DFT results

According to DFT-PBEsol, Al at the Σ9 (114)[1-10] symmetric tilt grain boundary in fcc Cu (one solute atom per 1.08 nm²) (remark: only its sign in r2SCAN was checked against measurements) has a Rice-Wang change in the work of separation per solute atom (negative if embrittling) (solute at its most stable site on either fracture surface) of -0.08 eV.
According to DFT-PBEsol, Cl substituting for Rh at the Σ5 (310)[001] symmetric tilt grain boundary in CsCl-type RhAl (one solute atom per 0.84 nm²) (remark: not checked against measurements) has a Rice-Wang change in the work of separation per solute atom (negative if embrittling) (solute left where the cleavage finds it) of -3.96 eV.